Computed values

1. Cs₂AgYF₆ (Fm3̄m), (110) surface, against: InP: band alignment (HSE06, as a correction to r²SCAN+rVV10) (remark: about 1.4 eV more on a face of like energy) barrier for electrons from InP by HSE06 at the most stable face 2.48 eV
2. alpha-GaO(OH) (Pnma), (010) surface, against: InP: band alignment (HSE06, as a correction to r²SCAN+rVV10) barrier for electrons from InP by HSE06 at the most stable face 0.73 eV, barrier for holes from InP by HSE06 at the most stable face 3.08 eV, limiting barrier from InP by HSE06 0.73 eV